Simulation summary

trigonal HfWCN (P3m1, trigonal) was studied in r2SCAN, where its formation energy equals -0.69 eV per atom.

Within PBEsol on HSE06 bands with spin–orbit coupling, tetragonal Ga$_2$ScN$_3$ (I$\bar{4}$m2, tetragonal) is found to have an electron mobility at 300 K (mean over directions) of 1053 cm²/(V s), an electron mobility at 300 K (in the basal plane) of 1085 cm²/(V s), an electron mobility at 300 K (along c) of 990.8 cm²/(V s), a hole mobility at 300 K (mean over directions) of 95.78 cm²/(V s), a hole mobility at 300 K (in the basal plane) of 92.43 cm²/(V s) and a hole mobility at 300 K (along c) of 102.5 cm²/(V s).

hexagonal SrSnGe (P$\bar{6}$m2, hexagonal) was studied in PET-OMat-S (machine-learned potential), where its elastic constant C11 equals 44.09 GPa, its elastic constant C12 equals 68.83 GPa, its elastic constant C13 equals 18.04 GPa, its elastic constant C33 equals 42.93 GPa and its elastic constant C44 equals 15.46 GPa.

RbKMg2F6 (Fm-3m) was studied in PBE+D4, where its calculated band gap equals 6.83 eV.